Simulation summary

| Formula | Symmetry | Functional | Average distance between As and its 7 nearest neighbours [Å] | Average distance between Sb and its 7 nearest neighbours [Å] |
|---|---|---|---|---|
| Mg₂Zn₄Sb₃As | #8 | GGA-PBEsol | 2.690 | 2.828 |